When InSiSe3 [P-31m, No. 162] is calculated with r²SCAN+rVV10, the density is 5.05 g/cm³, the energy above competing phases is -52 meV/atom and the cohesive energy is 3.73 eV/atom. When Rb2WNF5 [Cm, No. 8] is calculated with r²SCAN, the density is 5.01 g/cm³, the energy above competing phases is 10 meV/atom and the cohesive energy is 4.67 eV/atom. When Rb2NaLaAs2 [Ibam, No. 72] is calculated with r²SCAN, the density is 3.67 g/cm³, the energy above competing phases is 30 meV/atom and the cohesive energy is 2.93 eV/atom. When RaPtO3 [P63mc] is calculated with r²SCAN, the density is 9.50 g/cm³, the energy above competing phases is -90 meV/atom and the cohesive energy is 4.80 eV/atom. We ran r²SCAN on Cs4Pb9 [I4mm, No. 107] and found that its density is 6.41 g/cm³, its energy above competing phases is 17 meV/atom and its cohesive energy is 2.48 eV/atom. We ran GGA-PBE on BaGa2SiSe6 [P1, No. 1] and found that its density is 4.66 g/cm³, its energy above competing phases is 14 meV/atom and its cohesive energy is 3.64 eV/atom. Experiment gives BaGa2SiSe6 (trigonal, R3) a density of 4.984 g/cm³ (calculated from X-ray cell). When GaAl3 [R-3m, No. 166] is calculated with r²SCAN, the density is 3.86 g/cm³, the energy above competing phases is 47 meV/atom, the cohesive energy is 3.36 eV/atom and the states at Fermi level is 0.39 per eV per atom. When GdTiSi [P4/nmm, No. 129] is calculated with r²SCAN+rVV10, the density is 6.20 g/cm³, the energy above competing phases is -32 meV/atom, the cohesive energy is 5.41 eV/atom and the states at Fermi level is 0.40 per eV per atom. When zinc-blende ZnSe [F-43m] is calculated with r²SCAN, the density is 5.27 g/cm³, the energy above competing phases is -527 meV/atom and the cohesive energy is 2.85 eV/atom. As measured, it has a density of 5.27 g/cm³ (300 K) and a cohesive energy of 2.58 eV per atom (bulk 3D crystal). When LiMgIr2As [Cc] is calculated with r²SCAN, the density is 9.33 g/cm³, the energy above competing phases is 151 meV/atom, the cohesive energy is 4.47 eV/atom and the states at Fermi level is 0.16 per eV per atom. When Fe2CoPt [P4/mmm, No. 123] is calculated with r²SCAN, the density is 11.76 g/cm³, the energy above competing phases is 76 meV/atom, the cohesive energy is 5.14 eV/atom and the states at Fermi level is 0.68 per eV per atom. When Rb3Mn2F9 [C2, No. 5] is calculated with r²SCAN+U+rVV10, the density is 4.04 g/cm³. When K2In4O7 [P-31m, No. 162] is calculated with r²SCAN, the density is 5.43 g/cm³ and the cohesive energy is 4.16 eV/atom. When La3Ir5Si [C2/m, No. 12] is calculated with GGA-PBE, the density is 13.64 g/cm³, the energy above competing phases is 49 meV/atom, the cohesive energy is 6.77 eV/atom and the states at Fermi level is 0.62 per eV per atom. When Rb3NiO2(O2)2 [P-1] is calculated with r²SCAN+U, the density is 3.45 g/cm³ and the energy above competing phases is 33 meV/atom. We ran r²SCAN on Ba5AuSb3 [P6_3/mcm, No. 193] and found that its density is 5.83 g/cm³, its energy above competing phases is -17 meV/atom and its cohesive energy is 3.60 eV/atom. When chalcopyrite copper aluminum diselenide is calculated with GGA-PBE, the density is 4.64 g/cm³, the energy above competing phases is -47 meV/atom and the cohesive energy is 3.68 eV/atom. In the lab, it shows a density of 4.7 g/cm³ (chalcopyrite). When Gd2MoO5 [C2/m] is calculated with GGA-PBE, the density is 7.29 g/cm³, the energy above competing phases is 19 meV/atom, the cohesive energy is 6.58 eV/atom and the states at Fermi level is 0.36 per eV per atom. When CsK2Zn3Sb3 [P63/mcm] is calculated with r²SCAN+rVV10, the density is 4.38 g/cm³, the energy above competing phases is 16 meV/atom and the cohesive energy is 2.27 eV/atom. When NbO2 (niobium dioxide) [P6_3/mmc, No. 194] is calculated with r²SCAN, the density is 5.44 g/cm³, the cohesive energy is 6.47 eV/atom and the states at Fermi level is 0.45 per eV per atom. Experimentally, NbO2 (I41/a) has a density of 5.9 g/cm³ (single crystal, 293 K). Experimentally, NbO2 (tetragonal, I41/a) has a cohesive energy of 6.9272 eV per atom (0 K). When Cu3Fe3Ge2S10 [P1] is calculated with r²SCAN, the density is 3.86 g/cm³, the energy above competing phases is 69 meV/atom and the cohesive energy is 3.92 eV/atom. When Cs2SrSnI6 [P4/mmm, No. 123] is calculated with r²SCAN+rVV10, the density is 4.15 g/cm³, the energy above competing phases is 58 meV/atom and the cohesive energy is 3.00 eV/atom. We ran r²SCAN+rVV10 on BaTl3InPo3 [Fmm2, No. 42] and found that its density is 8.56 g/cm³, its energy above competing phases is 38 meV/atom and its cohesive energy is 3.02 eV/atom. When Os3As2P4 [Pnnm, No. 58] is calculated with r²SCAN, the density is 10.03 g/cm³, the energy above competing phases is 20 meV/atom and the cohesive energy is 5.33 eV/atom. We ran r²SCAN on NaBa4B3N6 [Im-3m, No. 229] and found that its density is 4.62 g/cm³, its energy above competing phases is -39 meV/atom and its cohesive energy is 5.22 eV/atom. Measurements on NaBa4B3N6 (Im-3m) find a density of 4.61 g/cm³ (cubic, calculated from X-ray cell). We ran r²SCAN on MnRhO4 [Cmmm, No. 65] and found that its density is 6.26 g/cm³, its cohesive energy is 4.78 eV/atom and its states at Fermi level is 0.335 per eV per atom. We ran r²SCAN+U on Rb2MgCrF6 [P4/mbm, No. 127] and found that its density is 4.21 g/cm³ and its energy above competing phases is 33 meV/atom. When BaBi2O6 [P-31m, No. 162] is calculated with r²SCAN+rVV10, the density is 6.98 g/cm³, the energy above competing phases is 8 meV/atom and the cohesive energy is 4.26 eV/atom. When Mn2C [I41/amd] is calculated with r²SCAN, the density is 5.83 g/cm³, the energy above competing phases is 74 meV/atom, the cohesive energy is 4.69 eV/atom and the states at Fermi level is 0.16 per eV per atom. When CaFe3O6 [C2/m, No. 12] is calculated with r²SCAN, the density is 4.00 g/cm³, the energy above competing phases is 108 meV/atom and the cohesive energy is 5.19 eV/atom. When BaC2O5 (barium pyrocarbonate) [P2/c, No. 13] is calculated with r²SCAN, the density is 3.52 g/cm³, the energy above competing phases is 75 meV/atom and the cohesive energy is 5.90 eV/atom. We ran r²SCAN on Mn2Ni3Ga3 [P63/mcm] and found that its density is 7.70 g/cm³, its energy above competing phases is 133 meV/atom, its cohesive energy is 3.87 eV/atom and its states at Fermi level is 0.38 per eV per atom.